corundum-type indium sulphide (10-10), d_slab = 5.7 Å; DFT-HSE06; theoretical energy gap: 2.97 eV [measured: bulk In2S3 (I41/amd): band gap = 2.1 eV]